First-principles data

## Cu₂NdSi₂ (space group I4/mmm)
r2SCAN results
reflectance at 450 nm: 49 %
reflectance at 550 nm: 48 %
reflectance at 633 nm: 53 %
reflectance at 650 nm: 53 %

## IrRuMg₄La₂ (space group Amm2)
r2SCAN results
reflectance at 450 nm: 53 %
reflectance at 550 nm: 51 %
reflectance at 633 nm: 54 %
reflectance at 650 nm: 54 %

## Ir₃BaSi₇ (space group R3̄c)
r2SCAN results
reflectance at 450 nm: 47 %
reflectance at 550 nm: 45 %
reflectance at 633 nm: 43 %
reflectance at 650 nm: 43 %

## Ag₃CeBr₂Cl₆ (space group C2/m)
r2SCAN+rVV10 results
reflectance at 450 nm: 10 %
reflectance at 550 nm: 10 %
reflectance at 633 nm: 11 %
reflectance at 650 nm: 11 %

## GaIn₄Pd (space group I4₁/amd)
r2SCAN results
reflectance at 450 nm: 78 %
reflectance at 550 nm: 75 %
reflectance at 633 nm: 74 %
reflectance at 650 nm: 74 %

## AlNbMn₂ (space group Fm3̄m)
r2SCAN results
reflectance at 450 nm: 52 %
reflectance at 550 nm: 48 %
reflectance at 633 nm: 50 %
reflectance at 650 nm: 51 %

## AlNi₃La₃ (space group Cmcm)
r2SCAN results
reflectance at 450 nm: 58 %
reflectance at 550 nm: 58 %
reflectance at 633 nm: 60 %
reflectance at 650 nm: 60 %

## Y3ZnTe2 (space group Immm)
r2SCAN+rVV10 results
reflectance at 450 nm: 30 %
reflectance at 550 nm: 35 %
reflectance at 633 nm: 39 %
reflectance at 650 nm: 40 %

## Bi₄In₂CaSr₂ (space group C2/m)
r2SCAN+rVV10 results
reflectance at 450 nm: 49 %
reflectance at 550 nm: 42 %
reflectance at 633 nm: 42 %
reflectance at 650 nm: 42 %

## NbSr₂O₄ (space group I4/mmm)
r2SCAN results
reflectance at 450 nm: 8 %
reflectance at 550 nm: 7 %
reflectance at 633 nm: 5 %
reflectance at 650 nm: 5 %

## Mg₂CuSe₃ (space group P6₃/mcm)
r2SCAN results
reflectance at 450 nm: 13 %
reflectance at 550 nm: 10 %
reflectance at 633 nm: 12 %
reflectance at 650 nm: 13 %

## IrYBN (space group P4/nmm)
r2SCAN results
reflectance at 450 nm: 32 %
reflectance at 550 nm: 37 %
reflectance at 633 nm: 42 %
reflectance at 650 nm: 43 %

## Ir₂MoNb (space group P4/mmm)
r2SCAN results
reflectance at 450 nm: 59 %
reflectance at 550 nm: 58 %
reflectance at 633 nm: 57 %
reflectance at 650 nm: 57 %

## Sn₂MgScLa (space group I4̄m2)
r2SCAN results
reflectance at 450 nm: 39 %
reflectance at 550 nm: 46 %
reflectance at 633 nm: 48 %
reflectance at 650 nm: 48 %

## InRh₅La₂Si₂ (space group P4/mbm)
r2SCAN results
reflectance at 450 nm: 42 %
reflectance at 550 nm: 47 %
reflectance at 633 nm: 50 %
reflectance at 650 nm: 49 %

## Hf₂Sc₃YN₆ (space group C2/m)
r2SCAN results
reflectance at 450 nm: 15 %
reflectance at 550 nm: 1 %
reflectance at 633 nm: 62 %
reflectance at 650 nm: 70 %

## La₃CSb (space group Pm3̄m)
r2SCAN+rVV10 results
reflectance at 450 nm: 34 %
reflectance at 550 nm: 28 %
reflectance at 633 nm: 23 %
reflectance at 650 nm: 24 %

## RuCoMg₂La₆ (space group Fm3̄m)
r2SCAN results
reflectance at 450 nm: 43 %
reflectance at 550 nm: 56 %
reflectance at 633 nm: 58 %
reflectance at 650 nm: 58 %

## IrRu₂ (space group Cmcm)
r2SCAN results
reflectance at 450 nm: 73 %
reflectance at 550 nm: 69 %
reflectance at 633 nm: 65 %
reflectance at 650 nm: 64 %

## Ti2Nb2VB6 (space group Cmmm)
r2SCAN results
reflectance at 450 nm: 46 %
reflectance at 550 nm: 47 %
reflectance at 633 nm: 51 %
reflectance at 650 nm: 51 %

## InZnAu₄Sc₂ (space group R3̄m)
r2SCAN results
reflectance at 450 nm: 43 %
reflectance at 550 nm: 53 %
reflectance at 633 nm: 63 %
reflectance at 650 nm: 65 %

## NiHf₂Ge₂ (space group C2/m)
r2SCAN results
reflectance at 450 nm: 44 %
reflectance at 550 nm: 50 %
reflectance at 633 nm: 50 %
reflectance at 650 nm: 50 %

## AlZn₂Rh (space group I4̄m2)
r2SCAN results
reflectance at 450 nm: 45 %
reflectance at 550 nm: 42 %
reflectance at 633 nm: 46 %
reflectance at 650 nm: 47 %

## PtMo₂Ta₃ (space group P4/mmm)
r2SCAN results
reflectance at 450 nm: 57 %
reflectance at 550 nm: 64 %
reflectance at 633 nm: 65 %
reflectance at 650 nm: 64 %